Computed values

According to RPBE, a single B adatom on clean NiAl(110) (remark: the same calculation in r2SCAN+rVV10 missed its lab check on barriers) has a hopping diffusion barrier E$_{hop}$ along the lowest-barrier direction of 1.363 eV.
According to rev-vdW-DF2, CH$_3$CO adsorbed on the Rh(100) surface has a nearest surface Rh distance from adsorbate C of 2.06 Å, a nearest surface Rh distance from adsorbate O of 2.13 Å, a C–H bond length in the adsorbate of 1.10 Å, a C–C bond length in the adsorbate of 1.51 Å and a C–O bond length in the adsorbate of 1.35 Å.
At the rev-vdW-DF2 on r²SCAN+rVV10 geometries level, one Br atom on free-standing graphene bearing a 21.8° tilt boundary built from pentagons and heptagons (remark: barely checked against measurements; a lower site may be missing) shows an adsorption energy at the most favorable site (isolated-atom reference, positive if exothermic) of 0.90 eV, a formation energy at the deepest site with ½ Br$_2$ as reference of 0.33 eV and a ΔE vs a pristine-sheet adatom (deepest site) of -0.04 eV.
According to PBEsol at r²SCAN's lattice, Cl on O's site in monoclinic ZrO2 (P21/c) (charge 0, at a 3-fold site of O, C1 symmetry) has an average distance between the defect Cl atom and 2 neighboring Zr atoms of 2.433 Å.
At the rev-vdW-DF2 level, the band of the Si-N stretch of NH bonded to Hf and Si (mixed with the bend of NH bonded to Hf and Si; one mode per cell) at the reacting site after the step N-H* + HfCl4 → N-HfCl3* + HCl on a-Si$_3$N$_4$ surface model with NH$_2$ and NH terminations (areal densities of 4.3 and 4.3 nm⁻², respectively) (lateral cell size 1.2 nm²) (remark: such values missed their lab check in r2SCAN+rVV10; one small patch, and a learned potential made the glass; the product may have lower forms) shows a harmonic vibrational wavenumber ν̃ of 850 1/cm.
At the r²SCAN on HSE06 geometries level, S on Si's site next to Te on Si's site in diamond cubic Si (Fd-3m) (charge +1, spin 1/2, about Cs symmetry, nucleus: S with 3 Si at 2.29 to 2.31 Å, part of the defect, 2.31 Å from the atom with the most spin) (remark: probably depends on the cell's size; sensitive to the k-mesh; the isotropic part lacks core polarization) shows an isotropic hyperfine parameter a for ³³S of 137 MHz and a ³³S anisotropic hf interaction constant b (A$_{parallel}$ = a$_{iso}$ + 2b) of 2.14 MHz.
At the RPBE//rev-vdW-DF2 level, SiH$_3$N(CH$_3$)$_2$* on Si-terminated IrSi(011) (b < a < c) at a preadsorbed F coverage of 5.1 nm⁻² (simulation cell of 1.57 nm² in the surface plane) (remark: the same calculation in rev-vdW-DF2 missed its lab check on clean surfaces; it may split as it lands; a pose with a barely broken bond is lower; an adsorbed state may be short-lived) shows a shift in adsorption energy vs. the clean surface (positive if weaker) of 0.14 eV.
According to HSE06 ΔSCF, an O atom (bonded to 2 Si at 1.64 to 1.65 Å with an angle of 144°; 3.6 Å from the defect's centre; 2.4 Å into the amorphous SiO2 from the Si/SiO2 interface at the channel's lower face) at an O vacancy (charge 0; 0.2 Å into the Si from the Si/SiO2 interface at the channel's lower face) in a stack of HfO$_2$/SiO$_2$ (IL)/Si(001) (remark: atoms' shifts narrowly missed their lab check; one small model of the interface) has an E$_B$(O 1s) − mean E$_B$(O 1s, interior of defect-free a-SiO$_2$ on the upper channel face) of 0.12 eV.
According to ωB97X-D3(BJ), the homogeneous gas-phase addition reaction MoO$_2$(acac)2 + HCHO → Mo(HCOO)(acac)2(OH) (acac: acetylacetonate) has an entropy of the transition state of step 2 in the 2-step triplet path relative to the isolated reactants at 298 K and 1 bar of -166.3 J/(mol K) and a ZPE contribution to the activation enthalpy ΔH‡ relative to separated reactants, triplet path, step 2 of 2 of -4.7 kJ mol⁻¹.
According to HSE06-D3(BJ)//r²SCAN+rVV10, the reaction O-H* + AlMe2(OiPr) → O-AlMe(OiPr)* + CH4 (first ligand exchange) on Ge(100)-(2×1), with one OH and one H on each dimer, and every OH on the same side of the row (1.28 nm² cell) (remark: r2SCAN+rVV10 missed its lab check on barriers) has an E$_a$ from the adsorbed state of 0.96 eV, a relative energy of the transition state (zero = separated reactants) of -0.98 eV and a reverse activation barrier measured from the adsorbed final state of 1.27 eV.
At the r²SCAN ΔSCF on r²SCAN+rVV10 geometries level, a Zr atom (bonded to 4 N, and to 2 Ru of the surface) of intact adsorbed Zr(NEtMe)4 on pristine ruthenium (0001) substrate (at a coverage of 0.63/nm²) (remark: its lab check passed, but had no case like this; its calibration, in a metal, may not carry over; less sure for a transition metal in a compound) shows a Zr 3d5/2 core-level binding energy (CLBE, Fermi-level reference, aligned to one measured peak) of 180.00 eV.
According to G0W0@ωB97X-D3(BJ)//ωB97X-D3(BJ), gaseous WF5(NEt2) (name: (diethylamido)pentafluorotungsten) (remark: not checked against measurements) has a BE of occupied level 7 (levels counted from the highest, degeneracies grouped) of 14.3 eV, a BE of occupied level 8 (levels counted from the highest, degeneracies grouped) of 14.9 eV, a BE of occupied level 9 (levels counted from the highest, degeneracies grouped) of 14.9 eV, a BE of occupied level 10 (levels counted from the highest, degeneracies grouped) of 15.0 eV, a BE of occupied level 11 (levels counted from the highest, degeneracies grouped) of 15.3 eV and a BE of occupied level 12 (levels counted from the highest, degeneracies grouped) of 15.5 eV.
According to transition-state theory on RPBE, an isolated Au adatom on strained Co(0001) (in-plane ε$_{xx}$ = ε$_{yy}$ = −1.5%) (remark: not checked against measurements; only a scale, as the barrier is under 3 kT) has a hopping rate per path in the easiest direction at 25 °C of 7.1e+10 s⁻¹, a hopping rate per path in the easiest direction at 100 °C of 1.2e+11 s⁻¹, a hopping rate per path in the easiest direction at 250 °C of 2.1e+11 s⁻¹ and a hopping rate per path in the easiest direction at 400 °C of 3e+11 s⁻¹.
According to RPBE on r²SCAN geometries, the $\mathrm{Re_{Ti}}$ defect in Ti$_2$CN (I4$_1$/amd, No. 141) (chemically ordered alloy) (remark: not checked against measurements) has a solution energy of Re relative to bulk Re and bulk Ti of 3.32 eV.
At the r²SCAN molecular dynamics level, the recoil ejection of H from the surface of initially bare Cu(111), then modified (added H: 27.3 per nm²) (kick along the outward normal to the H atom, which has 3 H-Cu bonds to the surface and is outermost, 0.66 nm² cell at 0 K, one trajectory after a recoil of 2.684 eV) (remark: may be off, as the trajectory didn't conserve energy well) shows a maximum restoring force on the H atom of 1.97 eV/Å, an outward normal displacement of H at peak force of 0.89 Å, an ejection angle from the surface normal as the H clears the surface of 36 °, an E$_∥$ of H as it clears the surface of 0.11 eV, a kinetic energy E$_k$ of the slab as the hydrogen atom comes free of the surface of 0.06 eV and a maximum atomic displacement in the slab as the H atom clears the surface of 0.64 Å.
According to r²SCAN+rVV10, a gain peak (mostly the antisymmetric C-H stretch of CH3 bonded to N; the 3rd highest in wavenumber of 3 such) in the infrared difference spectrum (after less before, reacting groups only, field normal to the surface, 20 cm-1 line width) of the step N-H* + Hf(NMe2)4 → N-Hf(NMe2)3* + HNMe2 on AlN(10-10), with one NH2 on each top Al and one H on each top N (0.9 nm² cell) (remark: noisy force constants; the product may have lower forms) has a harmonic vibrational wavenumber ν̃ of 2917 1/cm.